First-principles data

| formula | space group | system | functional | remark | result |
|---|---|---|---|---|---|
| ZrB$_{2}$ | P6/mmm, hexagonal | interstitial tantalum diffusion | r²SCAN | not checked against measurements | in-plane migration barrier, (001) plane 1.88 eV; upper limit on the migration energy for diffusion in all three dimensions 2.35 eV |
| AlAs | - | migration of the N$_{As}$–V$_{As}$ pair, path: the lowest for long-range travel, charge -1 | HSE06 | not checked against measurements | barrier height for migration 2.28 eV; volume of migration, defined as +∂E$_{m}$/∂p 0.3 Å³; lowest slope of migration energy vs. tensile biaxial strain in the (001) plane among hop orientations -197 meV/%; biaxial strain sensitivity of the activation energy for migration, (001) plane, tension positive, signed maximum over orientations 219 meV/%; min. dE_m/dε over orientations (uniaxial stress ∥ [110], tensile ε > 0) -135 meV/%; largest (most positive) strain coefficient of the migration energy among orientations, under uniaxial tension along [110] 126 meV/% |
| NbN | P$\bar{6}$m2, hexagonal | interstitial antimony diffusion | RPBE on r2SCAN geometries | not checked against measurements; a lower path may be missing | in-plane migration barrier, (001) plane 3.75 eV; upper limit on the migration energy for diffusion in all three dimensions 4.13 eV; formation energy of the highest transition state for Sb migration, referenced to bulk Sb 16.44 eV; migration barrier for purely interstitial diffusion, without occupying a host lattice site 2.46 eV |
| substitutional P–V_Ni pair diffusion along the Σ3 (111)[1$\bar{1}$0] symmetric tilt grain boundary in CsCl-type NiAl | - | - | PBEsol | not checked against measurements; a path might leave an antisite behind; a lower path may exist | migration energy along [1$\bar{1}$0] 2.02 eV; migration energy along [11$\bar{2}$] 2.02 eV; minimum migration barrier over directions, relative to the bulk value 0.06 eV; migration barrier in the easiest direction minus the bulk's, plus the segregation energy -1.36 eV |
| Ta | P4$_{2}$/mnm, tetragonal | interstitial zinc diffusion | PBEsol on r2SCAN geometries | not checked against measurements; activation energies built on it missed their lab check | migration energy along [001] 0.89 eV; migration energy for three-dimensional diffusion 1.00 eV |
| Au | - | migration of the Mo$_{Au}$–V$_{Au}$ pair, path: the lowest for long-range travel | r²SCAN | - | barrier height for migration 1.16 eV |
| InP | - | interstitial aluminum diffusion, path: the lowest for long-range travel, charge +1 | PBEsol | - | barrier height for migration 0.88 eV |
| Rh | Fm$\bar{3}$m, cubic | cadmium diffusion via vacancies, on Rh's site, paired with a vacancy of Rh | optB86b-vdW on r2SCAN geometries | not checked against measurements | migration energy for three-dimensional diffusion 1.88 eV; energy of the highest solute–vacancy exchange transition state above the lowest-energy solute–vacancy pair 0.87 eV; vacancy–solute binding energy, positive for attraction 0.28 eV |